Computed values

| Crystal | Symmetry | Method | Remark | Heat of formation [eV/atom] | measured |
|---|---|---|---|---|---|
| monoclinic Ga1 Pt5 | C2/m | BEEF-vdW | doubtful: it includes the strain energy of another functional's geometry | -0.23 | - |
| tetragonal Ge1 Pt1 Ru3 Si3 | P4mm | DFT-r2SCAN | - | -0.38 | - |
| Li2Pd3Zn | P4/mmm | r2SCAN+SOC | - | -0.49 | - |
| tetragonal Br4 Cu2 Zn1 | I-42m | BLYP | - | -0.64 | - |
| tetragonal F4 La2 S2 Sr1 | I4/mmm | r2SCAN+rVV10 | - | -3.79 | - |
| tetragonal ordered Zr0.25Hf0.75N | I4/mmm | DFT-r2SCAN | - | -1.90 | - |
| thortveitite-type Ca2As2O7 | C2/m | DFT-PBEsol | - | -2.14 | - |
| monoclinic ordered Ba0.5Sr0.5Pb2As2 | P2/m | rVV10 | - | -0.56 | - |
| orthorhombic Mg1 N1 O1 Sc1 | Pmma | SCAN | doubtful: it includes the strain energy of another functional's geometry | -2.49 | - |
| cubic Ga1 Ir1 Ti1 Zn1 | F-43m | RPA@r2SCAN | doubtful: it includes the strain energy of another functional's geometry | -0.54 | - |
| rhombohedral Hf1 O1 S1 Ti1 | R3m | DFT-r2SCAN | - | -1.95 | - |
| tetragonal B1 Ni1 Sc1 Zn2 | P4/mmm | SevenNet-0 (machine-learned potential) | - | -0.19 | - |
| monoclinic ordered GeS0.5Te1.5 | Cm | optB86b-vdW | doubtful: it includes the strain energy of another functional's geometry | -0.03 | - |
| HfZrSnSe5Te | Cm | rVV10 | - | -0.88 | - |
| tetragonal In2 Zn1 Zr1 | P4/mmm | r2SCAN+SOC | - | -0.36 | - |
| hexagonal Al5 Ni1 Y3 | P-62m | DFT-PBEsol | - | -0.58 | - |
| tetragonal Mo1 Pb1 Se4 | I41/a | WC | doubtful: it includes the strain energy of another functional's geometry | -0.19 | - |
| rhombohedral Ba1 I1 O6 Rb1 Sr1 | R3 | SCAN+rVV10 | doubtful: it includes the strain energy of another functional's geometry | -1.98 | - |
| monoclinic ordered TaSi0.5Ge1.5 | Cm | DFT-r2SCAN | - | -0.19 | - |
| hexagonal Ba1 La1 Zn4 | P6/mmm | BLYP | - | -0.38 | - |
| rhombohedral strontium carbonate (SrCO3) | R3m | DFT-HSE06 | - | -2.36 | SrCO3 (Pnma): formation enthalpy = -1218.4 kJ/mol (298 K) |
| hexagonal Co1 Se2 Ti6 | P-62m | SCAN | doubtful: it includes the strain energy of another functional's geometry | -0.73 | - |
| tetragonal Pb7 Sn1 Te8 | P4/mmm | DFT-PBEsol | - | -0.36 | - |
| cubic Ir1 Nb1 Pb1 | F-43m | DFT-HSE06 | - | -0.35 | - |